Simulation summary

Cu₃GaMg₄ (space group No. 123) / SevenNet-l3i5 (machine-learned potential) / wavenumber of the lowest-lying optical phonon at the Brillouin zone centre (negative if imaginary): 65.31 cm-1
LuSF (space group Cmcm) / DFT-r2SCAN / total (electronic + ionic) dielectric constant: 24.3
Ag3Cd2BiO6 (space group C2/m) / MACE-MPA-0 (machine-learned potential) / atomic volume: 16.6 Å³ per atom
GeSbAs2 (space group Cm) / PET-OMAD-S (machine-learned potential) / ΔEf: 0.02 eV atom⁻¹
CdMg₃S₃Te (space group No. 160) / DFT-r2SCAN / atomic volume: 25.7 Å³ per atom
BiCsKScSe₄ (space group No. 10) / LMBJ / calculated smallest valence-to-conduction band gap at the same k-point: 2.294 eV
CdHgTe₄Zn₂ (space group No. 156) / TASK / average electron effective mass: 0.10 m0
Si₅Sn₃ (space group No. 215) / DFT-PBEsol / wavenumber of the lowest-lying optical phonon at the Brillouin zone centre (negative if imaginary): 64.54 cm-1
SrSnTe2 (space group R-3m) / DFT-PBEsol / average electron effective mass: 0.18 m0
Mg₂Se₅Zn₃ (space group No. 160) / DD-r2SCANH / calculated smallest valence-to-conduction band gap at the same k-point: 3.232 eV
Au₂Ba₄OS₇Sr (space group No. 8), biaxially strained by -1.5% in the (100) plane / DFT-PBEsol / atomic volume: 25.0 Å³ per atom
Ca3W2O9 (space group R-3m) / PET-MAD-S 1.6+D3(BJ) (machine-learned potential) / incompressibility: 136 GPa
Al₂La₂S (space group No. 166) / DFT-HSE06 / elastic tensor component C33: 89.41 GPa / elastic tensor component C44: 55.25 GPa / Poisson's ratio (Voigt–Reuss–Hill average): 0.213 / polycrystalline longitudinal elastic wave velocity vl: 5.332 km/s / transverse wave speed cT in a polycrystalline solid: 3.220 km/s / θD from elastic constants: 360.4 K
AlSi₃W₂ (space group No. 99) / SCAN / calculated energy gap: 0.00 eV
Nb₇V (space group No. 139) / DFT-HSE06 (remark: doubtful: it includes the strain energy of another functional's geometry) / ΔEf: 0.04 eV atom⁻¹
Hf₃Te₂ (space group No. 139), +1.5% uniaxial strain parallel to [100] / DFT (LDA) / DOS near EF (about ±0.2 eV): 0.518 states/eV per atom / energy relative to the unstrained structure: 1.443 meV/atom / stress along the uniaxial loading direction (positive for tension): 1.445 GPa
H₆PdSr (space group No. 166), -2.25% uniaxial strain parallel to [0001] / DFT-PBEsol / atomic volume: 9.8 Å³ per atom
Ti2NbN3 (space group Immm) / r2SCAN+D3(BJ)-ATM / calculated energy gap: 0.00 eV
AlAu₂Ti (space group No. 123) / optB88-vdW / magnetization M: 0.24 Bohr magnetons per atom
Sr2CuIrIn4 (space group Amm2) / PET-OMat-S (machine-learned potential) / incompressibility: 49 GPa
GaO₂Sn (space group No. 166) / DFT-PBEsol / ΔEf: -1.48 eV atom⁻¹
YAlO₃ (yttrium orthoaluminate) (space group No. 167), biaxially strained by +2.4% in the (0001) plane, cell otherwise fixed / DFT-HSE06 / calculated energy gap: 6.53 eV
AlLaNi (space group No. 189) / WC (remark: doubtful: it includes the strain energy of another functional's geometry) / ΔEf: -0.50 eV atom⁻¹
BeHgS2 (space group P-4m2) / DFT-PBEsol / incompressibility: 77 GPa